Calculated properties

When MoReSe4 in P-6m2 is calculated with DFT-LDA (remark: doubtful: it includes the strain energy of another functional's geometry), the formation energy from the elements is -0.42 eV/atom. We ran r2SCAN meta-GGA on YSc2InN4 in Pmm2, no. 25 and found that its formation energy from the elements is -1.55 eV/atom. When HfZrAs3Se in P4mm, no. 99 is calculated with r2SCAN meta-GGA (remark: doubtful: it includes the strain energy of another functional's geometry), the formation energy from the elements is -1.01 eV/atom. We ran DFT (PBE) on TiFePtNi in Pmmm, no. 47 and found that its formation energy from the elements is -0.55 eV/atom. We ran DFT-LDA on NbAsI in P3m1, no. 156 and found that its formation energy from the elements is -0.44 eV/atom. When Zn3STe2 in P3m1, no. 156 is calculated with PET-OMAD-S+D3(BJ) (machine-learned potential), the formation energy from the elements is -0.44 eV/atom. When RbBaFeO3 in Cmce is calculated with PBE+U, the formation energy from the elements is -2.20 eV/atom. When NbTaCSi in R3m, no. 160 is calculated with DFT (PBE), the formation energy from the elements is -0.44 eV/atom. When CaZn3O4 in R3m, no. 160 is calculated with DFT (PBEsol), the formation energy from the elements is -1.77 eV/atom. When CdI2-type hafnium(IV) selenide is calculated with PBE+D3(BJ), the formation energy from the elements is -1.34 eV/atom. We ran DFT (PBE) on MnZn4S5 in P3m1, no. 156 (P3m1-type order, 10% pairs of dissimilar atoms) and found that its formation energy from the elements is -0.75 eV/atom. We ran DFT (PBEsol) on GaAlP2 in P3m1 and found that its formation energy from the elements is -0.48 eV/atom. Experimentally, VN (Fm-3m) has a formation enthalpy of -217.2 kJ/mol (298 K). We ran DFT (PBE) on VN (vanadium(III) nitride) in P63/mmc, no. 194 (initial structure: NiAs type) and found that its formation energy from the elements is -1.08 eV/atom. When Ga2Al2N3Sb in Pm, no. 6 is calculated with r2SCAN meta-GGA, the formation energy from the elements is -0.68 eV/atom. We ran DFT (PBE) on WSiC2 in P3m1, no. 156 and found that its formation energy from the elements is 0.18 eV/atom. We ran PET-OMat-S (machine-learned potential) on Ti3C2Ta in P63/mmc and found that its formation energy from the elements is -0.60 eV/atom. When VNbCSi in R3m, no. 160 is calculated with LAK (remark: doubtful: it includes the strain energy of another functional's geometry), the formation energy from the elements is -0.36 eV/atom. When KGaSe2 in I-42d, no. 122 is calculated with r2SCAN meta-GGA (remark: doubtful: it includes the strain energy of another functional's geometry), the formation energy from the elements is -1.09 eV/atom. When Co4B3 in C2/c, no. 15 is calculated with DFT-LDA, the formation energy from the elements is -0.38 eV/atom. Experimentally, BN (P63/mmc) has a formation enthalpy of -252.3 kJ/mol (hexagonal, 300 K). We ran PET-OMAD-S (machine-learned potential) on h-boron nitride in P63/mmc, no. 194 (remark: doubtful: it includes the strain energy of another functional's geometry) and found that its formation energy from the elements is -1.35 eV/atom. We ran DFT (PBEsol) on Sr2Bi2O5 in P21/c, no. 14 and found that its formation energy from the elements is -2.03 eV/atom. When Pd2Si (P-62m) is measured, the formation enthalpy is -0.8297 eV/atom. When Pd2Si in Fm-3m is calculated with r2SCAN meta-GGA, the formation energy from the elements is -0.62 eV/atom. We ran SevenNet-l3i5 (machine-learned potential) on TaV2C3 in P-6m2, no. 187 and found that its formation energy from the elements is -0.30 eV/atom. We ran MACE-MPA-0 (machine-learned potential) on ZnGaS2Cl in P2/m, no. 10 and found that its formation energy from the elements is -0.57 eV/atom.